Ba2ReO3N (Cmcm) / r2SCAN meta-GGA / number of electrons in occupied 5p states per Ba atom: 5.9 / occupied Ba 5p band center relative to the Fermi level: -12.80 eV / number of electrons in occupied 5d states per Re atom: 4.6 / occupied Re 5d band center relative to the Fermi level: -4.35 eV / number of electrons in occupied 2p states per O atom: 5.1 / occupied O 2p band center relative to the Fermi level: -3.85 eV
NbPtGa (#216) / r2SCAN meta-GGA / number of electrons in occupied 4d states per Nb atom: 4.1 / centre of gravity of the occupied Nb 4d states with respect to the top of the valence band: -2.35 eV / number of electrons in occupied 5d states per Pt atom: 8.7 / centre of gravity of the occupied Pt 5d states with respect to the top of the valence band: -4.32 eV / number of electrons in occupied 4s states per Ga atom: 1.2 / centre of gravity of the occupied Ga 4s states with respect to the top of the valence band: -6.55 eV
neptunite (KNa<sub>2</sub>LiFe<sub>2</sub>Ti<sub>2</sub>Si<sub>8</sub>O<sub>24</sub>) / r²SCAN+U / number of electrons in occupied 3p states per K atom: 6.0 / centre of gravity of the occupied K 3p states with respect to the top of the valence band: -13.47 eV / number of electrons in occupied 3d states per Fe atom: 6.2 / centre of gravity of the occupied Fe 3d states with respect to the top of the valence band: -3.30 eV / number of electrons in occupied 3d states per Ti atom: 1.9 / centre of gravity of the occupied Ti 3d states with respect to the top of the valence band: -4.92 eV
CeEuV<sub>2</sub>O<sub>8</sub> (#119) / r2SCAN meta-GGA / number of electrons in occupied 4f states per Eu atom: 6.5 / occupied Eu 4f band center relative to the Fermi level: -0.81 eV / number of electrons in occupied 3d states per V atom: 2.9 / occupied V 3d band center relative to the Fermi level: -5.27 eV / number of electrons in occupied 2p states per O atom: 4.7 / occupied O 2p band center relative to the Fermi level: -4.24 eV
HoCuGe (#194) / r2SCAN meta-GGA / number of electrons in occupied 5d states per Ho atom: 2.1 / occupied Ho 5d band center relative to the Fermi level: -2.95 eV / number of electrons in occupied 3d states per Cu atom: 9.7 / occupied Cu 3d band center relative to the Fermi level: -3.61 eV / number of electrons in occupied 4s states per Ge atom: 1.4 / occupied Ge 4s band center relative to the Fermi level: -9.17 eV
La2Sc2Pt2O (I4/mmm) / r2SCAN meta-GGA / number of electrons in occupied 5d states per Pt atom: 8.9 / occupied Pt 5d band center relative to the Fermi level: -3.59 eV / number of electrons in occupied 2p states per O atom: 4.9 / occupied O 2p band center relative to the Fermi level: -5.97 eV
ScSbTe<sub>3</sub> (#62) / r²SCAN+rVV10 / number of electrons in occupied 3d states per Sc atom: 1.7 / centre of gravity of the occupied Sc 3d states with respect to the top of the valence band: -2.05 eV / number of electrons in occupied 5s states per Sb atom: 1.9 / centre of gravity of the occupied Sb 5s states with respect to the top of the valence band: -9.08 eV / number of electrons in occupied 5p states per Sb atom: 2.7 / number of electrons in occupied 5s states per Te atom: 1.8
Li4TeS (P4/mmm) / r2SCAN meta-GGA / number of electrons in occupied 5s states per Te atom: 1.7 / centre of gravity of the occupied Te 5s states with respect to the top of the valence band: -9.83 eV / number of electrons in occupied 5p states per Te atom: 5.4 / centre of gravity of the occupied Te 5p states with respect to the top of the valence band: -1.31 eV / number of electrons in occupied 3p states per S atom: 5.4 / centre of gravity of the occupied S 3p states with respect to the top of the valence band: -2.01 eV
TiFe<sub>4</sub>Ga (#216) / r2SCAN meta-GGA / number of electrons in occupied 4p states per Ga atom: 2.7 / occupied Ga 4p band center relative to the Fermi level: -3.68 eV
CsKNaAs (#164) / r²SCAN+rVV10 / number of electrons in occupied 4p states per As atom: 4.8 / centre of gravity of the occupied As 4p states with respect to the top of the valence band: -0.40 eV
Ca<sub>2</sub>Pd<sub>4</sub>As<sub>3</sub> (#119) / r2SCAN meta-GGA / number of electrons in occupied 4d states per Pd atom: 9.3 / occupied Pd 4d band center relative to the Fermi level: -3.13 eV / number of electrons in occupied 4s states per As atom: 1.7 / occupied As 4s band center relative to the Fermi level: -11.57 eV / number of electrons in occupied 4p states per As atom: 4.0 / occupied As 4p band center relative to the Fermi level: -3.61 eV
Fe3Co3Si2 (R3m) / r2SCAN meta-GGA / number of electrons in occupied 3d states per Fe atom: 6.8 / occupied Fe 3d band center relative to the Fermi level: -3.04 eV / number of electrons in occupied 3d states per Co atom: 7.9 / occupied Co 3d band center relative to the Fermi level: -2.57 eV / number of electrons in occupied 3p states per Si atom: 3.2 / occupied Si 3p band center relative to the Fermi level: -4.96 eV
La<sub>2</sub>Pd<sub>2</sub>SbAs (#187) / r2SCAN meta-GGA / number of electrons in occupied 4p states per As atom: 3.8 / occupied As 4p band center relative to the Fermi level: -3.40 eV
Y<sub>2</sub>Ir<sub>2</sub>In (#71) / r2SCAN meta-GGA / number of electrons in occupied 4d states per Y atom: 2.0 / occupied Y 4d band center relative to the Fermi level: -2.66 eV / number of electrons in occupied 5d states per Ir atom: 8.1 / occupied Ir 5d band center relative to the Fermi level: -2.71 eV / number of electrons in occupied 5s states per In atom: 1.2 / occupied In 5s band center relative to the Fermi level: -6.47 eV
LaZn<sub>3</sub>Ge<sub>2</sub> (#12) / r2SCAN meta-GGA / number of electrons in occupied 5d states per La atom: 2.3 / occupied La 5d band center relative to the Fermi level: -2.88 eV / number of electrons in occupied 4f states per La atom: 0.2 / occupied La 4f band center relative to the Fermi level: -1.67 eV / number of electrons in occupied 3d states per Zn atom: 10 / occupied Zn 3d band center relative to the Fermi level: -8.09 eV
Cu<sub>4</sub>Au<sub>3</sub>Al (#71) / r2SCAN meta-GGA / number of electrons in occupied 3d states per Cu atom: 9.8 / occupied Cu 3d band center relative to the Fermi level: -2.76 eV / number of electrons in occupied 5d states per Au atom: 9.7 / occupied Au 5d band center relative to the Fermi level: -5.42 eV / number of electrons in occupied 3p states per Al atom: 2.5 / occupied Al 3p band center relative to the Fermi level: -4.73 eV
Zn<sub>4</sub>Ni<sub>5</sub>Te<sub>3</sub>O<sub>18</sub> (#15) / r²SCAN+U / number of electrons in occupied 3d states per Zn atom: 9.9 / centre of gravity of the occupied Zn 3d states with respect to the top of the valence band: -4.84 eV / number of electrons in occupied 3d states per Ni atom: 8.2 / centre of gravity of the occupied Ni 3d states with respect to the top of the valence band: -2.59 eV / number of electrons in occupied 5s states per Te atom: 0.7 / centre of gravity of the occupied Te 5s states with respect to the top of the valence band: -10.17 eV
La<sub>6</sub>Ge<sub>2</sub>RuS<sub>14</sub> (#143) / r2SCAN meta-GGA / number of electrons in occupied 5d states per La atom: 1.7 / number of electrons in occupied 4f states per La atom: 0.2 / centre of gravity of the occupied La 4f states with respect to the top of the valence band: -2.12 eV / number of electrons in occupied 4s states per Ge atom: 1.1 / centre of gravity of the occupied Ge 4s states with respect to the top of the valence band: -10.76 eV / number of electrons in occupied 4p states per Ge atom: 2.2
Fe<sub>3</sub>Ir<sub>2</sub> (#12) / r2SCAN meta-GGA / number of electrons in occupied 3d states per Fe atom: 6.6 / occupied Fe 3d band center relative to the Fermi level: -3.37 eV / number of electrons in occupied 5d states per Ir atom: 8.1 / occupied Ir 5d band center relative to the Fermi level: -3.57 eV
Rh2CuAl3 (P4/mmm) / r2SCAN meta-GGA / number of electrons in occupied 4d states per Rh atom: 8.5 / occupied Rh 4d band center relative to the Fermi level: -3.44 eV / number of electrons in occupied 3d states per Cu atom: 9.7 / occupied Cu 3d band center relative to the Fermi level: -4.12 eV / number of electrons in occupied 3p states per Al atom: 2.2 / occupied Al 3p band center relative to the Fermi level: -4.64 eV
ScAl<sub>2</sub>CON (#166) / r2SCAN meta-GGA / number of electrons in occupied 3d states per Sc atom: 1.4 / centre of gravity of the occupied Sc 3d states with respect to the top of the valence band: -4.94 eV / number of electrons in occupied 3p states per Al atom: 1.1 / centre of gravity of the occupied Al 3p states with respect to the top of the valence band: -5.92 eV / number of electrons in occupied 2p states per C atom: 3.8 / centre of gravity of the occupied C 2p states with respect to the top of the valence band: -2.71 eV
LaY<sub>4</sub>Bi<sub>5</sub> (#71) / r²SCAN+rVV10 / number of electrons in occupied 6p states per Bi atom: 3.9 / occupied Bi 6p band center relative to the Fermi level: -2.19 eV
HgZn<sub>2</sub>Se<sub>3</sub> (#9) / r²SCAN+rVV10 / number of electrons in occupied 5d states per Hg atom: 10 / centre of gravity of the occupied Hg 5d states with respect to the top of the valence band: -6.50 eV / number of electrons in occupied 3d states per Zn atom: 10 / centre of gravity of the occupied Zn 3d states with respect to the top of the valence band: -6.55 eV / number of electrons in occupied 4p states per Se atom: 5.1 / centre of gravity of the occupied Se 4p states with respect to the top of the valence band: -2.57 eV
Sc<sub>6</sub>NbTe<sub>2</sub> (#189) / r2SCAN meta-GGA / number of electrons in occupied 5p states per Te atom: 4.6 / occupied Te 5p band center relative to the Fermi level: -4.75 eV